First-principles data

Task: estimate the r2SCAN meta-GGA result for TlFe₃Te₃ [No. 11].
Answer: E_form -0.13 eV/atom

Q: What does r2SCAN+rVV10 give for CsSnBr3 [Imma]?
A: The E_form is -1.35 eV/atom.

Q: What does HSE06+D3 give for PdBr₂ [No. 58]?
A: The E_form is -0.41 eV/atom.
Measurements on it find a formation enthalpy of -104 kJ/mol (PdCl2 type).

Task: estimate the r2SCAN+D4 result for AlSiSe3 [P-31m].
Answer: E_form -0.72 eV/atom

Task: estimate the r2SCAN meta-GGA result for Li₃CoNi₃Al₇ [No. 148].
Answer: E_form -0.47 eV/atom

Q: What does DFT (PBEsol) give for Li₃BiBrCl₅ [No. 1]?
A: The E_form is -1.47 eV/atom.

Q: What does r2SCAN meta-GGA give for IrHg₄ [No. 229]?
A: The E_form is 0.03 eV/atom.

Q: What does r2SCAN meta-GGA give for Os₂HfGa [No. 225]?
A: The E_form is -0.34 eV/atom.